Simulation summary

| compound | space group | system | method | remark | result |
|---|---|---|---|---|---|
| gas-phase reaction [Ga(OEt)]2 → 2 Ga(OEt) | - | - | ωB97M-V//PBE0-D3(BJ) | not checked against measurements | enthalpy of dissociation at 298 K 124.2 kJ/mol; Gibbs energy change on reaction at 298 K and 1 bar 69 kJ/mol; Gibbs energy change on reaction at 500 K and 1 bar 30 kJ/mol; Gibbs energy change on reaction at 700 K and 1 bar -7 kJ/mol |
| the gas-phase reaction cyclo[C(CH2CH3)(SiCl3)CHCHCHCH] → cyclo[C(CHCH3)CHCHCHCH] + SiHCl3 | - | - | CCSD(T)//PBE0-D3(BJ) | not checked against measurements | ΔH$_{rxn}$ at 298 K 117.6 kJ/mol |
| Σ5 (310)[001] symmetric tilt coincidence-site-lattice boundary in CsCl-type RuAl with Cl occupying the Al site | - | ground-state solute position, one solute per 0.84 nm² of boundary | r²SCAN | - | closest Cl-Ru separation at the solute atom 2.31 Å; closest Cl-Al separation at the solute atom 2.63 Å; Bader partial charge of the Cl impurity atom -0.69 e; Voronoi volume V$_V$ of solute Cl 14.6 Å3 |
| 4H-SiC | - | point defect Co$_{C}$, 4H, Co_C(k), q = -1, Co atom relaxed off-site, akin to an Co_i–vacancy complex | HSE | from a small supercell, whose images affect the defect strongly | smallest eigenvalue of the on-site force-constant matrix of Co 21.8 eV/Å²; intermediate principal value of the onsite force-constant tensor Φ$_{ii}$ of the cobalt atom 23.3 eV/Å²; largest eigenvalue of the on-site force-constant matrix of Co 25.4 eV/Å² |
| NbAs | I41md | free-standing 0.8 nm diameter [110] nanowire, 14 atoms per repeat, as Nb7As7 | r²SCAN | partly reconstructed from the ideal cut; another spin state competes | electronic density of states at the Fermi energy, N(E$_F$) 0.445 states/(eV atom) |
| amorphous InGaZnO4 of low density (5.24 g/cm³) | - | O atom (of those within 4 Å) whose 1s level changes most at an O vacancy holding two H (charge 0) | LAK on r²SCAN geometries | such values missed their lab check; a learned potential made the glass; some sites include a lasting rearrangement of the glass | average absolute ¹⁷O quadrupole coupling constant C_Q for 8 sites 3.21 MHz; ¹⁷O NMR quadrupolar coupling magnitude abs(C_Q), lowest of 8 sites 1.10 MHz; unsigned ¹⁷O QCC (C_Q), max. over 8 sites 4.64 MHz; 1σ variation over 8 sites in the unsigned ¹⁷O NMR quadrupolar coupling C_Q 1.32 MHz |
| clean Mo(110) | - | reaction C2H5O* + H2O → EtOH + OH* at a full inhibitor layer of ethanol (bound by EtOH → C2H5O* + ½ H2; 5.9 per nm²), in-plane cell area 1.54 nm² | RPBE//r²SCAN+rVV10 | r2SCAN+rVV10 missed its lab check on layers' densities and losses; a barrierless path may exist; includes a rearrangement of the surface; the reference surface relaxed to a lower form | activation barrier from the adsorbed state 0.00 eV |
| the reaction CCHCHCHCO* → CHCHCHC* + CO* on Rh(111) | - | - | harmonic transition-state theory on RPBE//rev-vdW-DF2 | - | lg(k$_{fwd}$/s⁻¹) at 200 °C 8.6; lg(k$_{fwd}$/s⁻¹) at 300 °C 9.5; lg(k$_{fwd}$/s⁻¹) at 400 °C 10.1; lg(k$_{rev}$/s⁻¹) at 300 °C, site-normalised, unit coverages 1.1 |